HSE03 gives tetragonal Ba2RuNbO6 [#123] (+3% uniaxial deformation along [110]) a largest local spin magnetic moment μ_spin of 0.839 μB.